Calculated properties

SiS2-type beryllium chloride | r2SCAN+rVV10 | distance between the nearest beryllium and chlorine atoms 2.03 Å
pentahydroborite (CaB₂O(OH)₆·2H₂O), holes | HSE06 + SOC (remark: The holes are so heavy that they may hop rather than move in bands, which the calculation assumes) | Seebeck coefficient at 300 K and a carrier concentration of 1e+18 cm⁻³ 736 μV/K | Seebeck coefficient at 300 K and a carrier concentration of 1e+19 cm⁻³ 537 μV/K | Seebeck coefficient at 300 K and a carrier concentration of 1e+20 cm⁻³ 339 μV/K | Seebeck coefficient at 300 K and a carrier concentration of 1e+21 cm⁻³ 138 μV/K
layered perovskite strontium pyroniobate (No. 36), holes | r2SCAN + SOC | maximum S²σ/τ at 300 K 11 ×10¹⁰ W/(m K² s) | maximum S²σ/τ at 600 K 20 ×10¹⁰ W/(m K² s) | maximum S²σ/τ at 900 K 28 ×10¹⁰ W/(m K² s)
MgAl₂SiN₄ (No. 121), electron transport | r2SCAN + SOC | Seebeck coefficient at 900 K and a carrier concentration of 1e+18 cm⁻³ -521 μV/K | Seebeck coefficient at 900 K and a carrier concentration of 1e+19 cm⁻³ -325 μV/K | Seebeck coefficient at 900 K and a carrier concentration of 1e+20 cm⁻³ -148 μV/K